| Compound | Space group | Functional | Atomic volume [Å3/atom] |
|---|---|---|---|
| ordered Cd0.2Zn0.8S | R3m | GGA-PBEsol | 20.3 |
| ordered Ba0.5Sr0.5TiO3 | Cm | PET-OMat-S (machine-learned potential) | 12.9 |